## AsNb2P3W2 (Fmm2)
PBEsol results
lattice constant a: 6.538 angstrom
lattice parameter b: 6.562 angstrom
unit cell dimension c: 11.38 angstrom

## O3Sn2Zn (P2_1/m), freestanding sheet, 1 layer thick
PBE+D3(BJ) results
formation energy: -1.14 eV per atom